Calculated properties

Si–Si bond breaking in SiH3–SiH3 by the F⁻ ion in aqueous medium, a molecular cluster model of silicon, 6 further explicit waters, etchant at 1 mol/L, associative path by ωB97M-V/SMD//B3LYP-D4 (remark: this method missed its lab check) -> Gibbs energy of the reactant complex relative to the separated reactants (25 °C) 19.8 kJ/mol, Gibbs energy of the first transition state relative to the separated reactants (Si-F forms, 25 °C) 57.9 kJ/mol, Gibbs energy of the first intermediate relative to the separated reactants (adduct, 25 °C) 50.7 kJ/mol, Gibbs energy of the second intermediate relative to the separated reactants (with the bond broken and a new group on the center, 25 °C) 78.1 kJ/mol, Gibbs energy of the third intermediate relative to the separated reactants (with the bond broken and a new group on the center, 25 °C) 76.1 kJ/mol, Gibbs energy of the product complex relative to the separated reactants (25 °C) -49.3 kJ/mol
Mo(110), with half a layer of O in threefold hollows (2×1), one impact of a neutral 25 eV Ar atom, incident along the normal, aimed at a point 0.1 Å from the highest atom, which is O, on a line that passes 0.10 Å from O 1.1 Å above the top and 1.65 Å from Mo at the top, slab at 0 K, depths below the host's highest atom, negative above it by r2SCAN molecular dynamics (remark: one trajectory, not a mean) -> distance from the projectile to its nearest atom (at 1.2 fs) 3.32 Å, distance from the projectile to its nearest atom (at 7.1 fs) 2.67 Å, distance from the projectile to its nearest atom (at 13.1 fs) 2.05 Å, distance from the projectile to its nearest atom (at 19.6 fs) 1.58 Å, distance from the projectile to its nearest atom (at 24.6 fs) 1.56 Å, distance from the projectile to its nearest atom (at 32.8 fs) 2.19 Å
zinc-blende GaAs (F-43m), O on As's site next to Zn on Ga's site, charge 0, atom: Zn with 3 As at 2.38 Å, part of the defect by r²SCAN -> Bader charge of Zn (ground state) 0.55 e
gas-phase protonolysis WOCl4 + CH3C(O)OH → WO(CH3C(O)O)Cl3 + HCl by transition-state theory with Eckart tunneling on PBE0-D3(BJ)//ωB97X-D3(BJ) (remark: the same calculation in ωB97M-V missed its lab check on rates; overstated, as the saddle lies below the reactants) -> log10 of the rate constant in cm³ molecule⁻¹ s⁻¹ (100 °C, high-pressure limit) -13.4, log10 of the rate constant in cm³ molecule⁻¹ s⁻¹ (200 °C, high-pressure limit) -13.6, log10 of the rate constant in cm³ molecule⁻¹ s⁻¹ (300 °C, high-pressure limit) -13.7, log10 of the rate constant in cm³ molecule⁻¹ s⁻¹ (400 °C, high-pressure limit) -13.8
SiO2/4H-SiC(1-100) stack, C atom (bonded to 4 Si at 1.84 to 1.93 Å; 2.1 Å from the defect's centre; 2.9 Å into the 4H-SiC from the interface) at interstitial H (charge -1; 1.7 Å into the 4H-SiC from the interface) in a stack by PBEsol ΔSCF on HSE06 geometries (remark: atoms' shifts narrowly missed their lab check; one small model of the interface) -> core-level C 1s binding-energy shift (relative to the mean line inside the 4H-SiC without the defect) -0.44 eV, initial-state part of the C 1s shift (relative to the mean line inside the 4H-SiC without the defect) -0.47 eV, final-state (screening) part of the C 1s shift (relative to the mean line inside the 4H-SiC without the defect) 0.03 eV
one N2 molecule on free-standing pristine monolayer InSe, at the transition state for passing through by HSE06-D3(BJ) on r2SCAN+rVV10 geometries (remark: bonds of the sheet break open) -> calculated gap between the filled and empty levels at Γ (in a periodic sheet of 64 atoms) 1.77 eV
pristine tungsten (110) substrate, surface W atom (bonded to 10 W, and to Cl and Ta of the adsorbate; 0.1 Å above the adsorbate-free surface's top heavy atom; one of 2 alike) beside intact adsorbed TaCl5, coverage 0.88 per nm² by r2SCAN on r2SCAN+rVV10 geometries (remark: partly dissociated, with a bond stretched by over 18%; at best metastable, as a reacted form is lower) -> Bader charge of W (ground state) 0.17 e, Bader charge of W (with the core hole, counting its charge) -0.42 e
vapor-phase conversion of TaF5 and In(CH3)3 into Ta(CH3)F4 and In(CH3)2F by exchange of ligands by transition-state theory with Eckart tunneling on r2SCAN-D4//ωB97X-D3(BJ) (remark: not checked against measurements; in ωB97M-V at 300 °C it's limited by the products' separation, so only an upper bound; overstated, as the saddle lies below the reactants) -> log10 of the rate constant in cm³ molecule⁻¹ s⁻¹ (100 °C, high-pressure limit) -15.5, log10 of the rate constant in cm³ molecule⁻¹ s⁻¹ (200 °C, high-pressure limit) -14.1, log10 of the rate constant in cm³ molecule⁻¹ s⁻¹ (300 °C, high-pressure limit) -13.2, log10 of the rate constant in cm³ molecule⁻¹ s⁻¹ (400 °C, high-pressure limit) -12.6
bare Si(111) reconstructed 2×2 with adatoms and rest atoms, S atom (in SH; bonded to H, and to Si of the surface) of reacted H2S (split into SH (on Si) and H (on Si)), coverage 0.65 per nm² by HSE06 ΔSCF on r2SCAN+rVV10 geometries (remark: its lab check passed, but had no case like this; the real surface's full reconstruction is left out; other products may be lower) -> core-level S 2p3/2 binding energy (from the vacuum level of the adsorbate-free surface, calibrated to one measured line) 167.18 eV
amorphous In-Zn oxide (In:Zn = 2:1), Zn atom (bonded to 4 O at 1.93 to 2.03 Å) (the lower in coupling of 2 such), defect-free, quenched sample 4 by r²SCAN (remark: such values missed their lab check; a learned potential made the glass) -> quadrupole coupling C_Q of ⁶⁷Zn -15.7 MHz, field-gradient asymmetry η 0.58
the gas-phase ligand exchange Nb(N(CH3)2)5 + AlH(CH3)2 → NbH(N(CH3)2)4 + Al(N(CH3)2)(CH3)2 by ωB97X-D3(BJ) -> Nb-H distance (new bond in the first product) 1.74 Å, Nb-H Mayer bond order (new bond in the first product) 0.91, Hirshfeld charge on the Nb in the first product 0.76 e, Al-N distance (new bond in the second product) 1.78 Å, Al-N Mayer bond order (new bond in the second product) 1.14, Hirshfeld charge on the Al in the second product 0.57 e
Si dangling bond with three N back-bonds plus an added Br atom near the interface between SiO2 and Si3N4, 6.8 Å into the amorphous Si3N4 from interface 1 by HSE (remark: one site in one model; this method missed its lab check) -> isotropic N-14 hyperfine coupling of the atom with the most spin (charge state +1) 46.7 MHz